Calculated properties

CrMoP2 (space group P-3m1) by rev-vdW-DF2 (remark: doubtful: it includes the strain energy of another functional's geometry) → energy relative to the P-6m2 ordering with 12% unlike pairs -1.960 meV atom⁻¹